Computed values

The Mössbauer signal from 121Sb nuclei in Ba2Ag3ZnSb4 (space group P-4m2) was studied in r2SCAN+rVV10, where its mean IS (vs. InSb) equals -0.20 mm/s.
The Mössbauer signal from 121Sb nuclei in Y2CuSb4 (space group P-4m2) was studied in r2SCAN+rVV10, where its mean IS (vs. InSb) equals -0.12 mm/s.
Within r2SCAN+rVV10, the Mössbauer signal from 121Sb nuclei in SrSb2F10 (space group Cc) is found to have a mean IS (vs. InSb) of 1.61 mm/s.
Within r2SCAN+rVV10, the Mössbauer signal from 121Sb nuclei in Y6BiSb3Se2 (space group C2/m) is found to have a mean IS (vs. InSb) of 1.64 mm/s.
Within r²SCAN, the Mössbauer signal from 121Sb nuclei in RhPdSb4 (space group P2_1/c) is found to have a mean IS (vs. InSb) of -0.85 mm/s.
The 121Sb Mössbauer spectrum of Zr2TiPt4Sb4 (space group I-42m) was studied in r²SCAN, where its mean IS (vs. InSb) equals 1.69 mm/s.
The Mössbauer signal from 121Sb nuclei in SbP4O12 (space group P-1) was studied in r²SCAN, where its mean IS (vs. InSb) equals -1.76 mm/s.
The Mössbauer signal from 121Sb nuclei in KSbF5 (space group Cm) was studied in r²SCAN, where its mean IS (vs. InSb) equals 3.08 mm/s.
Within r²SCAN, the Mössbauer signal from 121Sb nuclei in PdAuSb4 (space group P2_1/c) is found to have a mean IS (vs. InSb) of -1.59 mm/s.
The 121Sb Mössbauer spectrum of Sr2Ni3PtSb4 (space group P-4m2) was studied in r²SCAN, where its mean IS (vs. InSb) equals 0.89 mm/s.
The Mössbauer signal from 121Sb nuclei in CaZrSb2 (space group R3m) was studied in r2SCAN+rVV10, where its mean IS (vs. InSb) equals 1.06 mm/s.
The Mössbauer signal from 121Sb nuclei in Li3Mg5PbSb3 (space group R3m) was studied in r2SCAN+rVV10, where its mean IS (vs. InSb) equals 1.83 mm/s.
The Mössbauer signal from 121Sb nuclei in BiSb3O9 (space group P2_1/m) was studied in r²SCAN, where its mean IS (vs. InSb) equals 8.27 mm/s.
Within r2SCAN+rVV10, the 121Sb Mössbauer spectrum of Sr3Rh2Pd2Sb4 (space group P-3m1) is found to have a mean IS (vs. InSb) of 1.45 mm/s.
Within r2SCAN+rVV10, the Mössbauer signal from 121Sb nuclei in Ba2ZnSb2 (space group Cmc2_1) is found to have a mean IS (vs. InSb) of 0.83 mm/s.
Within r²SCAN, the Mössbauer signal from 121Sb nuclei in Ca2Rh4PdSb3 (space group P-4m2) is found to have a mean IS (vs. InSb) of 1.79 mm/s.
Within r²SCAN, the Mössbauer signal from 121Sb nuclei in ordered Hf0.5Zr0.5GeSb (space group P4mm) is found to have a mean IS (vs. InSb) of 0.42 mm/s.
Within r²SCAN, the Mössbauer signal from 121Sb nuclei in Sr2PdPt3Sb4 (space group P-4m2) is found to have a mean IS (vs. InSb) of 0.51 mm/s.
Within r²SCAN, the Mössbauer signal from 121Sb nuclei in La21Cr8C12Sb7 (space group Fm-3m) is found to have a mean IS (vs. InSb) of 1.37 mm/s.
Within r2SCAN+rVV10, the Mössbauer signal from 121Sb nuclei in Sr3Pt2Sb4 (space group C2/m) is found to have a mean IS (vs. InSb) of 0.21 mm/s.
Within r²SCAN, the 121Sb Mössbauer spectrum of Ca2Ni3IrSb4 (space group P-4m2) is found to have a mean IS (vs. InSb) of 1.23 mm/s.
The 121Sb Mössbauer spectrum of Sb2AsSe (space group Cm) was studied in r2SCAN+rVV10, where its mean IS (vs. InSb) equals -4.30 mm/s.
The Mössbauer signal from 121Sb nuclei in La6Bi2Sb3Se (space group C2/m) was studied in r2SCAN+rVV10, where its mean IS (vs. InSb) equals 1.11 mm/s.
Within r²SCAN, the Mössbauer signal from 121Sb nuclei in Zr2Ni2InSb (space group Pm) is found to have a mean IS (vs. InSb) of 2.63 mm/s.